First-principles data

| Crystal | Space group | Case | Theory | Electron affinity χ [eV] |
|---|---|---|---|---|
| delafossite ScCuO2 | R-3m | (11-20) surface, 9.6 Å film | r2SCAN meta-GGA | 1.7 |